First-principles data

DFT (r2SCAN) gives Hf2InC MAX phase a root-mean-square Fermi speed ⟨v_F²⟩^(1/2) of 7.15 10⁵ m/s, a ħω_p,a of 4.94 eV, a ħω_p,b of 4.94 eV and an intraband plasma frequency for c-axis polarisation of 2.07 eV.
DFT (r2SCAN) predicts that L12 Pt3Ag [Pm-3m] has a root-mean-square Fermi speed ⟨v_F²⟩^(1/2) of 5.39 10⁵ m/s, a ħω_p,a of 6.48 eV, a ħω_p,b of 6.48 eV and an intraband plasma frequency for c-axis polarisation of 6.48 eV.
DFT (r2SCAN) predicts that Y3Te2 [R-3m] has a root-mean-square Fermi speed ⟨v_F²⟩^(1/2) of 2.80 10⁵ m/s, a ħω_p,a of 1.98 eV, a ħω_p,b of 1.98 eV and an intraband plasma frequency for c-axis polarisation of 1.77 eV.
DFT (r2SCAN) predicts that HfGe [Cmcm] has a root-mean-square Fermi speed ⟨v_F²⟩^(1/2) of 5.79 10⁵ m/s, a ħω_p,a of 3.82 eV, a ħω_p,b of 3.39 eV and an intraband plasma frequency for c-axis polarisation of 4.07 eV.
DFT (r2SCAN) gives VCo2Ni [R-3m] a root-mean-square Fermi speed ⟨v_F²⟩^(1/2) of 2.13 10⁵ m/s, a ħω_p,a of 2.66 eV, a ħω_p,b of 2.66 eV and an intraband plasma frequency for c-axis polarisation of 2.59 eV.
DFT (r2SCAN) gives HfTa3C4 [Pm-3m] a root-mean-square Fermi speed ⟨v_F²⟩^(1/2) of 9.28 10⁵ m/s, a ħω_p,a of 7.35 eV, a ħω_p,b of 7.35 eV and an intraband plasma frequency for c-axis polarisation of 7.35 eV.
DFT (r2SCAN) predicts that Sc3MgNi4 [R-3m] has a root-mean-square Fermi speed ⟨v_F²⟩^(1/2) of 5.24 10⁵ m/s, a ħω_p,a of 5.50 eV, a ħω_p,b of 5.50 eV and an intraband plasma frequency for c-axis polarisation of 5.42 eV.
DFT (r2SCAN) gives Sc2PdGe [P2_1/m] a root-mean-square Fermi speed ⟨v_F²⟩^(1/2) of 3.79 10⁵ m/s, a ħω_p,a of 1.22 eV, a ħω_p,b of 1.13 eV and an intraband plasma frequency for c-axis polarisation of 2.71 eV.
DFT (r2SCAN) gives TlPb4Se5 [I4/m] a root-mean-square Fermi speed ⟨v_F²⟩^(1/2) of 4.71 10⁵ m/s.
DFT (r2SCAN) gives Zr3InH2 [P4/mmm] a root-mean-square Fermi speed ⟨v_F²⟩^(1/2) of 4.29 10⁵ m/s, a ħω_p,a of 3.89 eV, a ħω_p,b of 3.89 eV and an intraband plasma frequency for c-axis polarisation of 2.98 eV.
DFT (r2SCAN) predicts that L12 YAl3 [Pm-3m] has a root-mean-square Fermi speed ⟨v_F²⟩^(1/2) of 10.05 10⁵ m/s, a ħω_p,a of 6.06 eV, a ħω_p,b of 6.06 eV and an intraband plasma frequency for c-axis polarisation of 6.06 eV.
DFT (r2SCAN) gives LaRhAl6 [P4/mmm] a root-mean-square Fermi speed ⟨v_F²⟩^(1/2) of 7.40 10⁵ m/s, a ħω_p,a of 4.81 eV, a ħω_p,b of 4.81 eV and an intraband plasma frequency for c-axis polarisation of 3.85 eV.